Simulation summary

threefold-coordinated Ga atom with one dangling bond and three N neighbours, near the interface between HfO₂ and GaN(0001), 0.7 Å into the GaN from interface 1, the Ga face, (0001), of GaN against HfO2, total charge 0, reaction: Ga• + H2O → Ga-OH + H / r2SCAN meta-GGA (remark: one path at one site in one model; the released atom ends up bonded, not free; a doubtful saddle; no saddle lies above both ends; not checked against measurements) / relative energy of the transition state (zero: separated neutral dangling bond and H₂O gas molecule) 0.21 eV